* orthorhombic Hf0.5Zr0.5O2(100) on amorphous SiO2, O vacancy with added N (charge -1; 0.3 Å into the orthorhombic Hf0.5Zr0.5O2 from the interface; nearest its centre are N at 0.0 Å, Si at 1.6 Å and Hf at 2.0 Å) in a stack: PBEsol on HSE06 geometries (remark: atoms' shifts narrowly missed their lab check; one small model of the interface; the alloy is an ordered stand-in) initial-state contribution to the defect-induced Si 2p binding-energy shift of an atom 1.6 Å from the defect's center -0.89 eV, initial-state contribution to the defect-induced Hf 4f binding-energy shift of an atom 2.0 Å from the defect's center -0.63 eV, initial-state contribution to the defect-induced Zr 3d binding-energy shift of an atom 2.1 Å from the defect's center -0.73 eV, initial-state O 1s core-level shift (CLS) in binding energy due to the defect for a single atom at 2.6 Å from its centre (3rd highest in value of 3 inequivalent sites there) -0.48 eV, initial-state ΔBE(O 1s) due to the defect (single atom, 2nd highest ΔBE of 3 site types 2.6 Å from defect center) -0.31 eV, defect-induced initial-state O 1s binding-energy shift for one atom 2.6 Å from the defect center (highest value among 3 site types at that distance) -0.22 eV
* SiO2 on Si0.75Ge0.25(001) strained to Si, O vacancy (charge 0; 1.8 Å into the amorphous SiO2 from the interface; nearest its centre are Si at 1.4 Å, Si at 1.4 Å and O at 2.4 Å) in a stack: PBEsol on HSE06 geometries (remark: atoms' shifts narrowly missed their lab check; one small model of the interface; the alloy is an ordered stand-in) initial-state Si 2p core-level shift (CLS) in binding energy due to the defect for a single atom at 1.4 Å from its centre (lower in value of 2 inequivalent sites there) -0.27 eV, initial-state Si 2p core-level shift (CLS) in binding energy due to the defect for a single atom at 1.4 Å from its centre (higher in value of 2 inequivalent sites there) -0.09 eV, initial-state contribution to the defect-induced O 1s binding-energy shift of an atom 2.4 Å from the defect's center 0.07 eV, initial-state contribution to the defect-induced O 1s binding-energy shift of an atom 2.5 Å from the defect's center 0.03 eV, initial-state O 1s core-level shift (CLS) in binding energy due to the defect for a single atom at 2.6 Å from its centre (lower in value of 2 inequivalent sites there) -0.08 eV, initial-state O 1s core-level shift (CLS) in binding energy due to the defect for a single atom at 2.6 Å from its centre (higher in value of 2 inequivalent sites there) -0.01 eV
* SiO<sub>2</sub> on the (0001) and (000-1) surfaces of 4H-SiC, O vacancy (charge 0; 4.3 Å into the amorphous SiO2 from the interface at the C face (000-1) of 4H-SiC; nearest its centre are Si at 1.3 Å, Si at 1.3 Å and O at 2.3 Å) in a stack: PBEsol on HSE06 geometries (remark: atoms' shifts narrowly missed their lab check; one small model of the interface) initial-state contribution to the defect-induced Si 2p binding-energy shift of an atom 3.7 Å from the defect's center 0.08 eV, initial-state contribution to the defect-induced O 1s binding-energy shift of an atom 3.9 Å from the defect's center -0.08 eV, initial-state contribution to the defect-induced O 1s binding-energy shift of an atom 4.0 Å from the defect's center 0.01 eV
* coherently strained Si<sub>0.5</sub>Ge<sub>0.5</sub> on (001) silicon, Ge vacancy (charge -2; 0.7 Å into the Si0.5Ge0.5 from the interface; nearest its centre are Si at 1.0 Å, Si at 2.1 Å and Si at 2.1 Å) in a stack: PBEsol on HSE06 geometries (remark: atoms' shifts narrowly missed their lab check; one small model of the interface) initial-state contribution to the defect-induced Si 2p binding-energy shift of an atom 4.4 Å from the defect's center -0.34 eV
* HfO<sub>2</sub> on Si(001) with an interfacial SiO<sub>2</sub> layer, Si dangling bond (backed by two Si and one O) with added SH (charge 0; at the Si/SiO2 interface at the channel's upper face; nearest its centre are S at 0.8 Å, H at 1.2 Å and Si at 1.5 Å) in a stack: PBEsol on HSE06 geometries (remark: atoms' shifts narrowly missed their lab check; one small model of the interface) initial-state contribution to the defect-induced Si 2p binding-energy shift of an atom 1.5 Å from the defect's center 0.40 eV, initial-state contribution to the defect-induced Si 2p binding-energy shift of an atom 2.6 Å from the defect's center 0.02 eV, initial-state contribution to the defect-induced O 1s binding-energy shift of an atom 2.8 Å from the defect's center 0.09 eV, initial-state contribution to the defect-induced O 1s binding-energy shift of an atom 2.9 Å from the defect's center 0.17 eV, initial-state contribution to the defect-induced O 1s binding-energy shift of an atom 3.0 Å from the defect's center -0.02 eV, initial-state contribution to the defect-induced O 1s binding-energy shift of an atom 3.2 Å from the defect's center -0.03 eV
* Hf<sub>0.5</sub>Zr<sub>0.5</sub>O<sub>2</sub> on Si(001) with an interfacial SiO<sub>2</sub> layer, interstitial H (charge -1; 2.2 Å into the amorphous SiO2 from the SiO2/Hf0.5Zr0.5O2 interface nearest the channel's lower face; nearest its centre are H at 0.0 Å, Si at 1.4 Å and O at 2.4 Å) in a stack: PBEsol on HSE06 geometries (remark: atoms' shifts narrowly missed their lab check; one small model of the interface) initial-state contribution to the defect-induced Si 2p binding-energy shift of an atom 1.4 Å from the defect's center -1.00 eV, initial-state O 1s core-level shift (CLS) in binding energy due to the defect for a single atom at 2.4 Å from its centre (lower in value of 2 inequivalent sites there) -1.35 eV, initial-state O 1s core-level shift (CLS) in binding energy due to the defect for a single atom at 2.4 Å from its centre (higher in value of 2 inequivalent sites there) -0.81 eV, initial-state O 1s core-level shift (CLS) in binding energy due to the defect for a single atom at 2.5 Å from its centre (lower in value of 2 inequivalent sites there) -0.33 eV, initial-state O 1s core-level shift (CLS) in binding energy due to the defect for a single atom at 2.5 Å from its centre (higher in value of 2 inequivalent sites there) -0.26 eV, initial-state O 1s core-level shift (CLS) in binding energy due to the defect for a single atom at 2.7 Å from its centre (lower in value of 2 inequivalent sites there) -0.52 eV
* amorphous Al2O3 on amorphous SiO2, interstitial O (charge 0; 0.4 Å into the amorphous SiO2 from the interface; nearest its centre are O at 0.0 Å, Si at 1.6 Å and Al at 1.7 Å) in a stack: PBEsol on HSE06 geometries (remark: atoms' shifts narrowly missed their lab check; one small model of the interface; includes a wider rearrangement of the stack; atoms move off their sites; a lower structure may be missing) initial-state contribution to the defect-induced Si 2p binding-energy shift of an atom 1.6 Å from the defect's center 0.32 eV, initial-state contribution to the defect-induced Al 2p binding-energy shift of an atom 1.7 Å from the defect's center 0.21 eV, initial-state contribution to the defect-induced O 1s binding-energy shift of an atom 2.4 Å from the defect's center -0.33 eV, initial-state contribution to the defect-induced Si 2p binding-energy shift of an atom 2.6 Å from the defect's center -0.09 eV, initial-state O 1s core-level shift (CLS) in binding energy due to the defect for a single atom at 2.6 Å from its centre (lower in value of 2 inequivalent sites there) 0.41 eV, initial-state O 1s core-level shift (CLS) in binding energy due to the defect for a single atom at 2.6 Å from its centre (higher in value of 2 inequivalent sites there) 0.76 eV
* Si4O5N2 on Si(001), interstitial H (charge +1; 1.3 Å into the Si from the interface; nearest its centre are H at 0.0 Å, Si at 1.6 Å and Si at 1.6 Å) in a stack: PBEsol on HSE06 geometries (remark: atoms' shifts narrowly missed their lab check; one small model of the interface) initial-state contribution to the defect-induced Si 2p binding-energy shift of an atom 4.2 Å from the defect's center 0.32 eV, initial-state contribution to the defect-induced O 1s binding-energy shift of an atom 4.2 Å from the defect's center 0.37 eV
* SiO<sub>2</sub>/Si<sub>0.25</sub>Ge<sub>0.75</sub>(001) with the substrate at its relaxed lattice constant, Ge dangling bond (backed by two Si and one Ge) (charge -1; 0.7 Å into the Si0.25Ge0.75 from the interface; nearest its centre are Ge at 0.0 Å, Si at 2.4 Å and Si at 2.5 Å) in a stack: PBEsol on HSE06 geometries (remark: atoms' shifts narrowly missed their lab check; one small model of the interface; the alloy is an ordered stand-in) initial-state contribution to the defect-induced Si 2p binding-energy shift of an atom 4.1 Å from the defect's center -0.27 eV, initial-state contribution to the defect-induced O 1s binding-energy shift of an atom 4.1 Å from the defect's center -0.28 eV, initial-state contribution to the defect-induced Ge 2p binding-energy shift of an atom 4.3 Å from the defect's center -0.24 eV, initial-state contribution to the defect-induced Si 2p binding-energy shift of an atom 4.3 Å from the defect's center -0.23 eV